{"formula": "amorphous InGaO_x (In/Ga = 1/5)", "case": "Ga atom (bonded to 5 O; to 4 O without the defect; 3.82 Å from the defect) at an O vacancy (charge +2; the missing O was bonded to 3 Ga; nearest metals Ga at 1.6 Å, Ga at 2.4 Å, Ga at 3.1 Å, In at 3.3 Å and Ga at 3.6 Å)", "xc": "HSE06 on r²SCAN geometries", "remark": "such values missed their lab check; a learned potential made the glass; includes a lasting rearrangement of the glass; the sign means little, as η is near 1", "gallium-71 quadrupolar coupling C_Q [MHz]": -18.8}
{"formula": "amorphous Ga-Zn oxide (Ga:Zn = 5:1)", "case": "Ga atom (bonded to 4 O at 1.78 to 1.90 Å), defect-free, quenched sample 5", "xc": "r²SCAN with semicore states", "remark": "such values missed their lab check; a learned potential made the glass", "gallium-71 quadrupolar coupling C_Q [MHz]": -17.4}
{"formula": "amorphous GaZnO_x (Ga/Zn = 2/1)", "case": "Ga atom (bonded to 4 O; 3.49 Å from the defect) at an O vacancy (charge 0; the missing O was bonded to 3 Ga; nearest metals Ga at 1.4 Å, Ga at 1.9 Å, Ga at 2.7 Å, Zn at 3.2 Å and Ga at 3.5 Å)", "xc": "DFT-r2SCAN", "remark": "such values missed their lab check; a learned potential made the glass", "gallium-71 quadrupolar coupling C_Q [MHz]": 29.4, "EFG asymmetry parameter η": 0.46}
{"formula": "amorphous mixed oxide of indium, gallium and zinc in the atomic proportions 1:4:1", "case": "Ga atom (bonded to 4 O at 1.80 to 1.88 Å), undefected host, quenched structure no. 3", "xc": "LAK on r²SCAN geometries", "remark": "such values missed their lab check; a learned potential made the glass", "gallium-71 quadrupolar coupling C_Q [MHz]": -12.8}